HSE06 on r2SCAN geometries run on a-InGaZnO (In:Ga:Zn = 1:4:1), Zn atom (neighbours O at 1.92, 1.96 and 1.98 Å; H at 1.70 Å; nearest metal Ga at 2.88 Å; 1.7 Å from the defect) at an O vacancy holding one H (charge 0; as H on metal; the missing O was bonded to 1 In, 1 Ga and 1 Zn; nearest metals Ga at 1.7 Å, In at 1.8 Å, Zn at 2.1 Å, Ga at 3.5 Å and Zn at 3.6 Å) (remark: a learned potential made the glass; it may ionize in a larger cell; this form is never the stable one in HSE06) finished: local s spin magnetization inside the PAW sphere = 0.024 electrons, p-projected spin density integrated over the atomic PAW sphere = 0.030 electrons, atomic d spin population ρ_d within the PAW radius = 0.008 electrons